Calculated properties

We ran DFT (PBEsol) on Pt2CaGe2 (P4/nmm) (r2SCAN structure) and found that its average Fermi velocity is 6.13 ×10⁵ m/s.
When Ga3Rh (P4_2/mnm) (r2SCAN structure) is calculated with LAK, the average Fermi velocity is 4.15 ×10⁵ m/s.